First-principles data

At the DFT (r2SCAN) level, MgRh4Zn8 (I4/mmm) shows an absorption of a small sphere in water (400 to 700 nm) of 27 μm²/μm³ and an absorption of a small sphere in water (700 to 1350 nm) of 6.0 μm²/μm³.
According to DFT (r2SCAN), Sc₃Mg₂Ir (Cmmm, no. 65) has a unscreened plasma energy of free electrons of 2.45 eV, a least unscreened plasma energy over polarisations of 2.10 eV, a lowest plasmon of 12.77 eV, a plasmonic quality −ε1/ε2 at 633 nm of 0.22, a sunlight absorbed by an opaque piece of 44 % and a daylight through a 10 nm film of 29 %.